According to r²SCAN+rVV10, the reaction PH3(g) + Cl* → PH2* + HCl(g) (exchange with a surface group; the two bonds swap partners) at a surface Ge atom on Ge(111) surface covered with adsorbed chlorine (cell cross-section 1.25 nm² parallel to the surface) (remark: the saddle covers only a later part of the step) has a R(P-Ge) in the transition-state geometry, new bond of 2.34 angstrom, a R(H-Cl) in the transition-state geometry, new bond of 1.62 angstrom, a transition-state interatomic distance of the P–H bond broken in the reaction of 1.57 angstrom, a transition-state interatomic distance of the Ge–Cl bond broken in the reaction of 3.41 angstrom and a lower bound on the imaginary frequency of the transition state of 559 1/cm. At the r²SCAN+rVV10 level, the reaction PH3(g) → PH2* + H* (dissociative adsorption) at the two atoms of one dimer (bare Ge and bare Ge) on clean Ge/Si(001)-(2×1) surface with three Ge layers on top (cell cross-section 2.36 nm² parallel to the surface) shows a R(P-Ge) in the transition-state geometry, new bond of 2.35 angstrom, a R(H-Ge) in the transition-state geometry, new bond of 1.92 angstrom, a transition-state interatomic distance of the P–H bond broken in the reaction of 1.66 angstrom and a lower bound on the imaginary frequency of the transition state of 894 1/cm.